Calculated properties

Cu3Au-type VPt3 was studied in DFT (r2SCAN), where its high-frequency edge of the phonon DOS equals 252 cm⁻¹, its average phonon frequency ⟨ω⟩ equals 143 cm⁻¹, its Debye temp. (from avg. phonon frequency) equals 274 K, its widest gap in the phonon density of states equals 0 cm⁻¹, its zero-point vibrational energy (ZPVE) equals 26.6 meV atom⁻¹ and its constant-volume specific heat capacity at 298 K equals 0.150 kJ/(kg K).
HoCrO3 (space group Pnma) was studied in r2SCAN+U, where its high-frequency edge of the phonon DOS equals 710 cm⁻¹, its average phonon frequency ⟨ω⟩ equals 366 cm⁻¹, its Debye temp. (from avg. phonon frequency) equals 703 K, its widest gap in the phonon density of states equals 83 cm⁻¹, its zero-point vibrational energy (ZPVE) equals 68.1 meV atom⁻¹ and its constant-volume specific heat capacity at 298 K equals 0.356 kJ/(kg K).
Within r2SCAN+rVV10, SnC2O4 (space group C2/c) is found to have a high-frequency edge of the phonon DOS of 1721 cm⁻¹, a highest longitudinal-optic mode frequency at the Brillouin zone centre of 1721 cm⁻¹, an average phonon frequency ⟨ω⟩ of 581 cm⁻¹, a Debye temp. (from avg. phonon frequency) of 1114 K, a widest gap in the phonon density of states of 425 cm⁻¹ and a zero-point vibrational energy (ZPVE) of 108.0 meV atom⁻¹.
Within DFT (r2SCAN), ordered BeSe0.5S0.5 (space group P-4m2) is found to have a high-frequency edge of the phonon DOS of 647 cm⁻¹, an average phonon frequency ⟨ω⟩ of 363 cm⁻¹, a Debye temp. (from avg. phonon frequency) of 697 K, a widest gap in the phonon density of states of 137 cm⁻¹, a zero-point vibrational energy (ZPVE) of 67.5 meV atom⁻¹ and a constant-volume specific heat capacity at 298 K of 0.587 kJ/(kg K).
Within DFT (r2SCAN), LaAsP4 (space group P21/m) (remark: may be too low, without LO-TO splitting) is found to have a high-frequency edge of the phonon DOS of 485 cm⁻¹.
Within DFT (r2SCAN), HoCr2Si2 (space group I4/mmm) is found to have a high-frequency edge of the phonon DOS of 452 cm⁻¹, an average phonon frequency ⟨ω⟩ of 232 cm⁻¹, a Debye temp. (from avg. phonon frequency) of 446 K, a widest gap in the phonon density of states of 55 cm⁻¹, a zero-point vibrational energy (ZPVE) of 43.2 meV atom⁻¹ and a constant-volume specific heat capacity at 298 K of 0.340 kJ/(kg K).
AgAu2O4 (space group I41/a) was studied in DFT (r2SCAN) (remark: may be too low, without LO-TO splitting), where its high-frequency edge of the phonon DOS equals 638 cm⁻¹.
olivine-type NaTbGeO4 was studied in DFT (r2SCAN), where its high-frequency edge of the phonon DOS equals 855 cm⁻¹, its highest longitudinal-optic mode frequency at the Brillouin zone centre equals 855 cm⁻¹, its average phonon frequency ⟨ω⟩ equals 343 cm⁻¹, its Debye temp. (from avg. phonon frequency) equals 658 K, its widest gap in the phonon density of states equals 104 cm⁻¹ and its zero-point vibrational energy (ZPVE) equals 63.7 meV atom⁻¹.
Within r2SCAN+rVV10, chalcopyrite CdSnSb2 (remark: may be too low, without LO-TO splitting) is found to have a high-frequency edge of the phonon DOS of 185 cm⁻¹.
Within DFT (r2SCAN), PdP2 (space group Pa-3) (remark: may be too low, without LO-TO splitting) is found to have a high-frequency edge of the phonon DOS of 500 cm⁻¹.
Within DFT (r2SCAN), PdTiTeO6 (space group P-31c) is found to have a high-frequency edge of the phonon DOS of 702 cm⁻¹, a highest longitudinal-optic mode frequency at the Brillouin zone centre of 693 cm⁻¹, an average phonon frequency ⟨ω⟩ of 384 cm⁻¹, a Debye temp. (from avg. phonon frequency) of 737 K, a widest gap in the phonon density of states of 42 cm⁻¹ and a zero-point vibrational energy (ZPVE) of 71.5 meV atom⁻¹.
Within r2SCAN+U, GaV2O5 (space group C2/c) is found to have a high-frequency edge of the phonon DOS of 892 cm⁻¹, an average phonon frequency ⟨ω⟩ of 386 cm⁻¹, a Debye temp. (from avg. phonon frequency) of 740 K, a widest gap in the phonon density of states of 109 cm⁻¹, a zero-point vibrational energy (ZPVE) of 71.8 meV atom⁻¹ and a constant-volume specific heat capacity at 298 K of 0.587 kJ/(kg K).
Ag2CdSnSeS3 (space group Cm) was studied in r2SCAN+rVV10, where its high-frequency edge of the phonon DOS equals 353 cm⁻¹, its highest longitudinal-optic mode frequency at the Brillouin zone centre equals 353 cm⁻¹, its average phonon frequency ⟨ω⟩ equals 158 cm⁻¹, its Debye temp. (from avg. phonon frequency) equals 302 K, its widest gap in the phonon density of states equals 47 cm⁻¹ and its zero-point vibrational energy (ZPVE) equals 29.3 meV atom⁻¹.
Within DFT (r2SCAN), Ta2NiRuSn2 (space group I-42d) is found to have a high-frequency edge of the phonon DOS of 277 cm⁻¹, a highest longitudinal-optic mode frequency at the Brillouin zone centre of 277 cm⁻¹, an average phonon frequency ⟨ω⟩ of 169 cm⁻¹, a Debye temp. (from avg. phonon frequency) of 325 K, a widest gap in the phonon density of states of 10 cm⁻¹ and a zero-point vibrational energy (ZPVE) of 31.5 meV atom⁻¹.
Sr2FeScO5 (space group Cmc21) was studied in r2SCAN+U, where its high-frequency edge of the phonon DOS equals 678 cm⁻¹, its highest longitudinal-optic mode frequency at the Brillouin zone centre equals 670 cm⁻¹, its average phonon frequency ⟨ω⟩ equals 308 cm⁻¹, its Debye temp. (from avg. phonon frequency) equals 590 K, its widest gap in the phonon density of states equals 11 cm⁻¹ and its zero-point vibrational energy (ZPVE) equals 57.2 meV atom⁻¹.
Bi2MgPtO6 (space group P21/c) was studied in DFT (r2SCAN), where its high-frequency edge of the phonon DOS equals 641 cm⁻¹, its average phonon frequency ⟨ω⟩ equals 317 cm⁻¹, its Debye temp. (from avg. phonon frequency) equals 608 K, its widest gap in the phonon density of states equals 18 cm⁻¹, its zero-point vibrational energy (ZPVE) equals 59.0 meV atom⁻¹ and its constant-volume specific heat capacity at 298 K equals 0.273 kJ/(kg K).
CdZnTe2 (space group R3m) was studied in r2SCAN+rVV10, where its high-frequency edge of the phonon DOS equals 195 cm⁻¹, its highest longitudinal-optic mode frequency at the Brillouin zone centre equals 195 cm⁻¹, its average phonon frequency ⟨ω⟩ equals 113 cm⁻¹, its Debye temp. (from avg. phonon frequency) equals 216 K, its widest gap in the phonon density of states equals 0 cm⁻¹ and its zero-point vibrational energy (ZPVE) equals 21.0 meV atom⁻¹.
Within r2SCAN+U, ZnMn2F6 (space group P42/mnm) is found to have a high-frequency edge of the phonon DOS of 498 cm⁻¹, an average phonon frequency ⟨ω⟩ of 245 cm⁻¹, a Debye temp. (from avg. phonon frequency) of 470 K, a widest gap in the phonon density of states of 0 cm⁻¹, a zero-point vibrational energy (ZPVE) of 45.5 meV atom⁻¹ and a constant-volume specific heat capacity at 298 K of 0.679 kJ/(kg K).
Within DFT (r2SCAN), Ag2BeGeO4 (space group I-4) is found to have a high-frequency edge of the phonon DOS of 849 cm⁻¹, a highest longitudinal-optic mode frequency at the Brillouin zone centre of 849 cm⁻¹, an average phonon frequency ⟨ω⟩ of 363 cm⁻¹, a Debye temp. (from avg. phonon frequency) of 696 K, a widest gap in the phonon density of states of 125 cm⁻¹ and a zero-point vibrational energy (ZPVE) of 67.5 meV atom⁻¹.
Cu2ZnMnTe4 (space group I-42m) was studied in r2SCAN+rVV10, where its high-frequency edge of the phonon DOS equals 218 cm⁻¹, its average phonon frequency ⟨ω⟩ equals 126 cm⁻¹, its Debye temp. (from avg. phonon frequency) equals 241 K, its widest gap in the phonon density of states equals 25 cm⁻¹, its zero-point vibrational energy (ZPVE) equals 23.3 meV atom⁻¹ and its constant-volume specific heat capacity at 298 K equals 0.254 kJ/(kg K).
Within DFT (r2SCAN), BaGeB2S6 (space group P1) is found to have a high-frequency edge of the phonon DOS of 719 cm⁻¹, a highest longitudinal-optic mode frequency at the Brillouin zone centre of 710 cm⁻¹, an average phonon frequency ⟨ω⟩ of 309 cm⁻¹, a Debye temp. (from avg. phonon frequency) of 593 K, a widest gap in the phonon density of states of 119 cm⁻¹ and a zero-point vibrational energy (ZPVE) of 57.5 meV atom⁻¹.
Within r2SCAN+rVV10, AuCN (space group P6mm) is found to have a high-frequency edge of the phonon DOS of 2290 cm⁻¹, a highest longitudinal-optic mode frequency at the Brillouin zone centre of 2290 cm⁻¹, an average phonon frequency ⟨ω⟩ of 484 cm⁻¹, a Debye temp. (from avg. phonon frequency) of 929 K, a widest gap in the phonon density of states of 1606 cm⁻¹ and a zero-point vibrational energy (ZPVE) of 90.1 meV atom⁻¹.
YCoTeO6 (space group P-31c) was studied in r2SCAN+U, where its high-frequency edge of the phonon DOS equals 747 cm⁻¹, its average phonon frequency ⟨ω⟩ equals 412 cm⁻¹, its Debye temp. (from avg. phonon frequency) equals 790 K, its widest gap in the phonon density of states equals 96 cm⁻¹, its zero-point vibrational energy (ZPVE) equals 76.5 meV atom⁻¹ and its constant-volume specific heat capacity at 298 K equals 0.430 kJ/(kg K).
RbS3 (space group P-1) was studied in r2SCAN+rVV10, where its high-frequency edge of the phonon DOS equals 584 cm⁻¹, its highest longitudinal-optic mode frequency at the Brillouin zone centre equals 581 cm⁻¹, its average phonon frequency ⟨ω⟩ equals 185 cm⁻¹, its Debye temp. (from avg. phonon frequency) equals 355 K, its widest gap in the phonon density of states equals 224 cm⁻¹ and its zero-point vibrational energy (ZPVE) equals 34.4 meV atom⁻¹.
orthorhombic perovskite NaMnF3 was studied in r2SCAN+U, where its high-frequency edge of the phonon DOS equals 494 cm⁻¹, its highest longitudinal-optic mode frequency at the Brillouin zone centre equals 494 cm⁻¹, its average phonon frequency ⟨ω⟩ equals 226 cm⁻¹, its Debye temp. (from avg. phonon frequency) equals 433 K, its widest gap in the phonon density of states equals 20 cm⁻¹ and its zero-point vibrational energy (ZPVE) equals 42.0 meV atom⁻¹.
Within r2SCAN+rVV10, Zr5Te6 (space group P-3m1) is found to have a high-frequency edge of the phonon DOS of 221 cm⁻¹, an average phonon frequency ⟨ω⟩ of 134 cm⁻¹, a Debye temp. (from avg. phonon frequency) of 257 K, a widest gap in the phonon density of states of 0 cm⁻¹, a zero-point vibrational energy (ZPVE) of 24.9 meV atom⁻¹ and a constant-volume specific heat capacity at 298 K of 0.216 kJ/(kg K).
Within DFT (r2SCAN), MoNi3 (space group Pmmn) is found to have a high-frequency edge of the phonon DOS of 289 cm⁻¹, an average phonon frequency ⟨ω⟩ of 203 cm⁻¹, a Debye temp. (from avg. phonon frequency) of 390 K, a widest gap in the phonon density of states of 0 cm⁻¹, a zero-point vibrational energy (ZPVE) of 37.8 meV atom⁻¹ and a constant-volume specific heat capacity at 298 K of 0.337 kJ/(kg K).
ScGaCr2O6 (space group R3) was studied in r2SCAN+U, where its high-frequency edge of the phonon DOS equals 704 cm⁻¹, its highest longitudinal-optic mode frequency at the Brillouin zone centre equals 697 cm⁻¹, its average phonon frequency ⟨ω⟩ equals 399 cm⁻¹, its Debye temp. (from avg. phonon frequency) equals 766 K, its widest gap in the phonon density of states equals 21 cm⁻¹ and its zero-point vibrational energy (ZPVE) equals 74.3 meV atom⁻¹.
Within DFT (r2SCAN), Ba5Ir2O10 (space group C2221) (remark: may be too low, without LO-TO splitting) is found to have a high-frequency edge of the phonon DOS of 712 cm⁻¹.
Within DFT (r2SCAN), CuCdF4 (space group I4/mcm) is found to have a high-frequency edge of the phonon DOS of 557 cm⁻¹, a highest longitudinal-optic mode frequency at the Brillouin zone centre of 544 cm⁻¹, an average phonon frequency ⟨ω⟩ of 253 cm⁻¹, a Debye temp. (from avg. phonon frequency) of 485 K, a widest gap in the phonon density of states of 30 cm⁻¹ and a zero-point vibrational energy (ZPVE) of 47.0 meV atom⁻¹.
Within DFT (r2SCAN), Pr4NS3Cl3 (space group P63mc) is found to have a high-frequency edge of the phonon DOS of 541 cm⁻¹, a highest longitudinal-optic mode frequency at the Brillouin zone centre of 541 cm⁻¹, an average phonon frequency ⟨ω⟩ of 185 cm⁻¹, a Debye temp. (from avg. phonon frequency) of 355 K, a widest gap in the phonon density of states of 169 cm⁻¹ and a zero-point vibrational energy (ZPVE) of 34.4 meV atom⁻¹.
Within DFT (r2SCAN), Ba3Al4O9 (space group P-1) is found to have a high-frequency edge of the phonon DOS of 890 cm⁻¹, a highest longitudinal-optic mode frequency at the Brillouin zone centre of 890 cm⁻¹, an average phonon frequency ⟨ω⟩ of 388 cm⁻¹, a Debye temp. (from avg. phonon frequency) of 745 K, a widest gap in the phonon density of states of 35 cm⁻¹ and a zero-point vibrational energy (ZPVE) of 72.2 meV atom⁻¹.